DFT results

amorphous SiO₂ with 4.1 OH/nm², band of the Si-O stretch of OH bonded to Si (mixed with the motion of the slab's own bonds; 4 modes per cell) at the reacting site before the step O-H* + SiH3(NiPr2) → O-SiH3* + HNiPr2, in-plane cell area of 1.5 nm² / PBEsol (remark: one small patch, and a learned potential made the glass) / mean bond length ⟨r⟩ of the stretching bonds: 1.628 Å